{"compound": "SiH3 on the Si-terminated (10-12) surface of TaSi2", "method": "rev-vdW-DF2", "sum of net atomic Bader charges over the adsorbate [e]": -0.19, "Δφ on adsorption at 1.53 nm² per adsorbate [eV]": -0.16, "top harmonic vibrational frequency of the adsorbed species [cm-1]": 2159}
{"compound": "4H-CSi", "system": "F incorporated on the C sublattice, 4H, C(h) site, q = -1, F off-site after relaxation", "method": "HSE06 (partly with r2SCAN force constants) + T-matrix", "remark": "not checked against measurements; the defect's scattering is probably a little low; a weak resonance can come from the cell's size; from a small supercell, whose images affect the defect strongly", "phonon frequency at the scattering resonance [THz]": 4.7}